First-principles data

amorphous In-Zn oxide (In:Zn = 1:2), Zn atom (bonded to 4 O; 3.71 Å from the defect) at an O vacancy holding one H (charge +1; as H on metal; the missing O was bonded to 4 Zn; nearest metals Zn at 1.9 Å, Zn at 1.9 Å, Zn at 2.0 Å, Zn at 2.5 Å and Zn at 3.5 Å) by HSE06 on r2SCAN geometries (remark: such values missed their lab check; a learned potential made the glass) → quadrupole coupling C_Q of ⁶⁷Zn 17.6 MHz